First-principles data

With r2SCAN, we obtain for SrAu3Ge (P4/nmm) a real part of the relative permittivity at 633 nm of -7.6 and an imaginary part of the dielectric function at 633 nm of 18.
Calculations on tetragonal ordered Hf0.5Ti0.5Ir3 (P4/mmm, #123) with r2SCAN yield a real part of the relative permittivity at 633 nm of 14 and an imaginary part of the dielectric function at 633 nm of 22.